First-principles data

## perovskite compound CaHfO3, orthorhombic Pnma film, (110) epitaxy, isotropic in-plane strain +2%
PBEsol results
remark: not checked against measurements
lowest zone-center optical phonon frequency of the 20-atom cell without LO-TO splitting: 80 cm⁻¹
highest long-wavelength optical phonon frequency (20-atom cell, no longitudinal-transverse splitting): 780 cm⁻¹

## one Rh atom on free-standing monolayer h-BN with a single B vacancy, at 4% biaxial tension, where it lands, in a periodic sheet of 71 atoms
HSE06+rVV10 on r2SCAN+rVV10 geometries results
highest occupied level relative to vacuum on the atom side: -6.08 eV
lowest unoccupied level relative to vacuum on the atom side: -2.79 eV

## gaseous GaH(OH)2, name: hydridodihydroxogallium
ωB97M-V//ωB97X-D3(BJ) results
Ga 4p weight in the excess-electron MO of the relaxed anion: 44 %
Ga 4s weight in the excess-electron MO of the relaxed anion: 22 %
O 2p weight in the excess-electron MO of the relaxed anion: 15 %
H 1s weight in the excess-electron MO of the relaxed anion: 9 %
residual weight of the relaxed anion's extra-electron orbital after projecting out the occupied free-atom shells: 10 %
root-mean-square (RMS) radius of the orbital occupied by the extra electron in the geometry-optimized anion: 2.1 Å

## a shorted capacitor of polar (Pca21) Hf0.5Zr0.5O2 (111) between Ru(0001) electrodes, 6 cation planes thick, ordered alloy, hcp Ru strained to fit the film, abrupt single-domain model, polarization counted from cubic fluorite, with Nb in place of all the outermost cations and 1/2 O added for each outermost cation at its top interface, polarized toward the top interface
TASK on r2SCAN+rVV10 geometries results
remark: not checked against measurements; the film became distorted at an interface
out-of-plane electric field E_film (negative if opposed to the polarization P): -0.8 MV/cm

## otherwise H-passivated 4H-SiC(0001) surface with bilayer-high steps, reaction SiH2(g) + CH3* → CH2(SiH3)* (insertion in a surface bond) at a surface C atom at a step's edge, with an H-terminated C neighbour, 2.62 nm² supercell
rev-vdW-DF2//r2SCAN+rVV10 results
remark: not checked against measurements
activation barrier from the adsorbed state: 1.04 eV
ΔE‡_rev: 2.53 eV

## a Si dangling bond (backed by three C) near the interface of nitrided SiO2 on the polar faces of 4H-SiC, 0.7 Å into the 4H-SiC from interface 1, the Si face, (0001), of 4H-SiC against nitrided SiO2, total charge 0, reaction: Si• + H2 → Si-H + H
HISS results
remark: one path at one site in one model; the end is hardly a minimum; the same calculation in HSE06 missed its lab check
EFS relative to neutral DB + H2(g): 0.75 eV

## amorphous In-Ga-Zn oxide (In:Ga:Zn = 10:1:1), O atom (bonded to 2 In and 1 Ga at 1.84 to 2.13 Å), defect-free, quenched sample 1
HSE06 on r2SCAN geometries results
remark: such values missed their lab check; a learned potential made the glass
oxygen-17 quadrupolar coupling C_Q: 3.51 MHz

## alpha-quartz SiO2 (P3221), interstitial Au, net spin 0 μB at charge +1 and 1 μB at charge 0
r²SCAN results
remark: one charge is never the lowest (negative U); this method missed its lab check
(0/+) charge transition level above the VBM: 4.18 eV
donor ionization energy (0/+): 2.43 eV

## an isolated pair of neutral Cl and Ir atoms, lowest electronic state found
scalar-relativistic r2SCAN results
E_HOMO at R = 1.3 Å: -5.34 eV
E_HOMO at R = 1.4 Å: -5.41 eV
E_HOMO at R = 1.5 Å: -5.57 eV
E_HOMO at R = 1.6 Å: -5.47 eV
E_HOMO at R = 1.8 Å: -5.17 eV
E_HOMO at R = 2 Å: -5.43 eV

## gas-phase dissociative ionization e⁻ + AlMe(vinyl) → AlMe⁺ + C2H3 + 2 e⁻
ωB97M-V//ωB97X-D3(BJ) results
remark: not checked against measurements
0 K thermochemical threshold energy: 9.85 eV

## amorphous HfO2 with 6.7 OH/nm², reaction O-H* + HfCp(NMe2)3 → O-Hf(C5H5)(NMe2)2* + HNMe2 (HfCp(NMe2)3 = (cyclopentadienyl)tris(dimethylamido)hafnium) at a full inhibitor layer of 2,2,6,6-tetramethyl-3,5-heptanedione (enol) (bound by Hthd + OH* → C11H19O2* + H2O; 1.7 per nm²), 1.19 nm² supercell
ωB97M-V//r2SCAN+rVV10 results
remark: not checked against measurements; from a constrained structure, not a true saddle; one patch of a glass that a learned potential made
TS energy relative to separated reactants: 3.49 eV
Ea from the adsorbed state: 4.38 eV
shift of the transition-state energy by the inhibitor, inhibited less uninhibited surface, each at its best site: 5.30 eV

## O at an interstitial site in amorphous In-Ga-Zn oxide (In:Ga:Zn = 2:3:1 at. ratio), charge -2, as an oxide ion, with O bonded to Ga at 1.88 Å, Ga at 1.94 Å, Ga at 1.98 Å, In at 2.54 Å
r²SCAN results
remark: a learned potential made the glass
highest harmonic frequency from a partial Hessian of the defect atoms only: 603 cm⁻¹
net Bader charge of that oxygen atom: -1.33 e